Within r2SCAN, near-interface H interstitial in Al2O3/Ge(001) (0.3 Å into the Ge from interface 2, the lower (001) face of Ge against Al2O3, bonded to 1 O at charge +1, bonded to 1 O at charge -1, Fermi level at the VBM of Ge, against H2 molecules) (remark: one site in one model; the H stays a proton, with its electrons on the stack's own atoms; its depth differs with its charge; not checked against measurements) is found to have a formation energy of the defect with charge q = -1 of 0.05 eV.
Within optB88-vdW//rev-vdW-DF2, HCO(ads) on N(CH3)2-precovered Mo(321) with a N(CH3)2 areal density of 3.6 × 10^14 cm⁻² (1.11 nm² of surface per periodic cell) (remark: the same calculation in rev-vdW-DF2 missed its lab check on clean surfaces) is found to have a reaction energy to form it from the gases CH4, H2O and H2 of 0.29 eV and a ΔΔE_ads vs. clean surface (positive = weaker binding) of 0.13 eV.
Hf(HN(CH3)2)CpN adsorbed on Hf/N-terminated HfN(100) was studied in RPBE//rev-vdW-DF2 (remark: the same calculation in rev-vdW-DF2 missed its lab check), where its formation energy relative to Hf(s), CH4(g), NH3(g) and H2(g) equals 7.60 eV.
Al(N(CH3)2)3Cl adsorbed on the Al-terminated Ni2Al3(10-11) surface was studied in RPBE//rev-vdW-DF2 (remark: the same calculation in rev-vdW-DF2 missed its lab check), where its formation energy w.r.t. Al(s) + CH4(g) + NH3(g) + HCl(g) + H2(g) equals 3.95 eV.
Within r2SCAN, a silicon vacancy close to the Si(001)/Si3N4 interface (1.2 Å into the Si from interface 1, at a site bonded to 2 N + 2 Si, Fermi level at the VBM of Si, against Si) (remark: one site in one model; the defect moves or rebonds away from this site; includes a wider rearrangement of the stack; its rebonding leaves an atom further out short of a bond; not checked against measurements) is found to have a formation energy of the defect with charge q = 0 of 1.61 eV, a formation energy of the defect with charge q = -1 of 2.26 eV and a formation energy of the defect with charge q = -2 of 3.53 eV.
an O vacancy near the interface of HfO2/SiO2 on Si0.75Ge0.25(001) strained to Si (1.3 Å into the amorphous SiO2 from interface 1, the upper (001) face of Si0.75Ge0.25 against SiO2, at a site bonded to 2 Si, Fermi level at the VBM of Si0.75Ge0.25, against O2 molecules) was studied in HSE06 (remark: one site in one model; not converged with the cell's size; not checked against measurements), where its formation energy of the defect with charge q = +2 equals 6.77 eV and its formation energy of the defect with charge q = +1 equals 6.92 eV.
adsorbed CH3NC(CH3)N on Al-terminated NiAl(100) was studied in rev-vdW-DF2 (remark: this method missed its lab check), where its reaction energy to form it from the gases CH4, NH3 and H2 equals 0.92 eV.
Within optB88-vdW//rev-vdW-DF2, CHC(C)NH on the Co/Si-terminated (110) surface of CoSi2 (remark: the same calculation in rev-vdW-DF2 missed its lab check) is found to have a reaction energy to form it from the gases CH4, NH3 and H2 of 3.60 eV.
Within HSE06+D3(BJ), the O interstitial near the amorphous Al2O3/monolayer MoS2 interface (0.4 Å into the monolayer MoS2 from interface 1, bonded to 1 S at charge 0, bonded to 2 Al + 1 H at charge -2, Fermi level at the VBM of monolayer MoS2, against O2 molecules) (remark: one site in one model; includes a wider rearrangement of the stack; the defect moves or rebonds away from this site; not converged with the cell's size; not checked against measurements) is found to have a formation energy of the defect with charge q = 0 of -0.44 eV.
Within rev-vdW-DF2, cyclo[C(CH3)(O)CHCCCH](ads) on Rh(100) (remark: this method missed its lab check) is found to have a reaction energy to form it from the gases CH4, H2O and H2 of 6.16 eV.
Hf-for-Si substitution near the HfO2/Si(001) interface (0.4 Å into the amorphous HfO2 from interface 2, the lower (001) face of Si against HfO2, at a site bonded to 2 O + 2 Si, Fermi level at the VBM of Si, against hcp Hf and Si) was studied in r2SCAN (remark: one site in one model; includes a wider rearrangement of the stack; not converged with the cell's size; not checked against measurements), where its formation energy of the defect with charge q = +2 equals -0.60 eV.
a silicon vacancy close to the Si(001)/HfSiO4 interface (0.4 Å into the Si from interface 1, the upper (001) face of Si against HfSiO4, at a site bonded to 2 O + 2 Si, Fermi level at the VBM of Si, against Si) was studied in HSE06 (remark: one site in one model; includes a wider rearrangement of the stack; not converged with the cell's size; not checked against measurements), where its formation energy of the defect with charge q = 0 equals 2.24 eV, its formation energy of the defect with charge q = -1 equals 3.79 eV and its formation energy of the defect with charge q = -2 equals 4.65 eV.
Within DD-PBE0, F_i in a-In-Ga-Zn-O (In:Ga:Zn = 3:1:1) (site where it relaxes to a fluoride ion in the -1 charge state, F coordinated to two In (2.20, 2.25 Å) and one Zn (2.26 Å), Fermi level at the CBM, referenced to ½F2) (remark: a learned potential made the glass; not checked against measurements; one site in one model) is found to have a formation energy at charge -1 of -2.98 eV.
Within HISS, Al_Hf near the a-HfO2/a-SiO2 interface (0.2 Å into the amorphous HfO2 from interface 2, at a site bonded to 7 O, Fermi level at the VBM of amorphous HfO2, against fcc Al and hcp Hf) (remark: one site in one model; not converged with the cell's size; a hybrid's energy for a metal is a doubtful reference; not checked against measurements) is found to have a formation energy of the defect with charge q = 0 of 4.56 eV and a formation energy of the defect with charge q = -1 of 5.73 eV.
Within rev-vdW-DF2, oxygen adatom on the Ir(111) surface precovered with 1.9 hfac per nm² (1.61 nm² cell, hfac: hexafluoroacetylacetonate) (remark: this method missed its lab check on clean surfaces) is found to have a formation energy with H2O(g) and H2(g) as reference states of 0.58 eV.
Within RPBE//rev-vdW-DF2, the cyclic fragment cyclo[CCCHCHCH] adsorbed at the Al/Cu-terminated (101) facet of θ-CuAl2 (remark: the same calculation in rev-vdW-DF2 missed its lab check) is found to have a formation energy with CH4(g) and H2(g) as reference states of 7.57 eV.
near-interface H interstitial in HfO2/Ge(001) (0.5 Å into the Ge from interface 2, the lower (001) face of Ge against HfO2, bonded to 1 O at charge +1, bonded to 1 O at charge -1, Fermi level at the VBM of Ge, against H2 molecules) was studied in r2SCAN (remark: one site in one model; not checked against measurements), where its formation energy of the defect with charge q = 0 equals 1.65 eV.
an O vacancy near the interface of Al2O3 on In-terminated InAs(001) (1.8 Å into the amorphous Al2O3 from interface 2, the lower cation-terminated (001) face of InAs against Al2O3, at a site bonded to 3 Al, Fermi level at the VBM of InAs, against O2 molecules) was studied in r2SCAN (remark: one site in one model; the defect moves or rebonds away from this site; not converged with the cell's size; a lower structure may be missing; not checked against measurements), where its formation energy of the defect with charge q = +2 equals 1.54 eV.
Within r2SCAN+rVV10//rev-vdW-DF2, adsorbed W(CH3) on tetragonal WSi2(112) (Si termination, Si precoverage 14.5 nm⁻²) (1.24 nm² of surface per periodic cell) (remark: the same calculation in rev-vdW-DF2 missed its lab check on clean surfaces; the surface itself rearranges; the search may have missed a lower arrangement of the layer) is found to have a formation energy relative to W(s), CH4(g) and H2(g) of 1.06 eV and a ΔΔE_ads vs. clean surface (positive = weaker binding) of 0.10 eV.
CCHC(O)O_ads on platinum (111) was studied in optB88-vdW//rev-vdW-DF2 (remark: the same calculation in rev-vdW-DF2 missed its lab check), where its reaction energy to form it from the gases CH4, H2O and H2 equals 4.51 eV.
Within r2SCAN, O interstitial near the amorphous SiO2/amorphous InGaZnO4 interface (5.7 Å into the amorphous InGaZnO4 from interface 1, bonded to 1 In + 1 O + 1 Zn at charge +2, bonded to 2 Ga + 1 In + 1 Zn at charge -2, Fermi level at the VBM of amorphous InGaZnO4, against O2 molecules) (remark: one site in one model; includes a wider rearrangement of the stack; the defect moves or rebonds away from this site; not converged with the cell's size; its depth differs with its charge; not checked against measurements) is found to have a formation energy of the defect with charge q = -2 of 3.10 eV.
Within optB88-vdW//rev-vdW-DF2, AlH(CH3)* on Al/Ir-terminated IrAl(110) precovered with 3.9 Al*/nm² (1.02 nm² of surface per periodic cell) (remark: the same calculation in rev-vdW-DF2 missed its lab check on clean surfaces; an adsorbed state may be short-lived) is found to have an energy of formation from Al(s) and CH4(g) of -0.83 eV.
O interstitial near the amorphous HfO2/amorphous InGa3Zn2O8 interface (in a-HfO2 0.7 Å from interface 1, bound to 2 O at charge +2, to 2 Hf + 2 Zn at charge -2, Fermi energy at the a-InGa3Zn2O8 valence-band edge, against the isolated O2 molecule) was studied in HISS (remark: one site in one model; includes a wider rearrangement of the stack; not converged with the cell's size; not checked against measurements), where its formation energy of the defect with charge q = 0 equals 0.52 eV.
Within r2SCAN, H_i near the SiO2/4H-SiC interface on the polar c-plane faces (3.1 Å into the amorphous SiO2 from interface 2, the C face, (000-1), of 4H-SiC against SiO2, bonded to 1 O at charge +1, bonded to 1 O at charge -1, Fermi level at the VBM of 4H-SiC, against H2 molecules) (remark: one site in one model; its rebonding leaves an atom further out short of a bond; the H stays a proton, with its electrons on the stack's own atoms; not checked against measurements) is found to have a formation energy of the defect with charge q = 0 of -1.30 eV and a formation energy of the defect with charge q = -1 of 0.27 eV.